Simulation summary

tetragonal Hf₂Ta₅Pd (No. 123) / isotropic Eliashberg theory in PBEsol / superconducting temperature by isotropic Eliashberg theory: 4.4 K
orthorhombic La₃Pt₄Zn₄ (No. 71) / isotropic Eliashberg theory in r²SCAN / superconducting temperature by isotropic Eliashberg theory: 0.5 K
cubic HfTc₂Sb (No. 225) / isotropic Eliashberg theory in PBEsol / superconducting temperature by isotropic Eliashberg theory: 0.0 K
SrAu2Si2 (I4/mmm) / isotropic Eliashberg theory in r²SCAN / superconducting temperature by isotropic Eliashberg theory: 0.7 K